Computed values

When gaseous SnI2 (name: tin diiodide) is calculated with binary-encounter-Bethe (BEB) theory on Hartree-Fock orbitals with an ωB97M-V threshold (remark: this method missed its lab check), the peak total electron-impact ionization cross section is 15.1 Å².
We ran binary-encounter-Bethe (BEB) theory on G0W0 levels//ωB97X-D3(BJ) on gaseous Fe(acac) (name: (acetylacetonato)iron) (remark: not checked against measurements; a ground state's spin is unsure) and found that its peak total electron-impact ionization cross section is 19.3 Å² and its electron energy at the peak of the ionization cross section is 82 eV.
When gaseous SiMe3(OPh) (name: trimethyl(phenoxy)silane) is calculated with binary-encounter-Bethe (BEB) theory on G0W0 levels//ωB97X-D3(BJ) (remark: this method missed its lab check), the peak total electron-impact ionization cross section is 28.3 Å².
We ran binary-encounter-Bethe (BEB) theory on G0W0 levels//ωB97X-D3(BJ) on gaseous BeF2 (name: beryllium difluoride) (remark: this method missed its lab check) and found that its peak total electron-impact ionization cross section is 3.79 Å².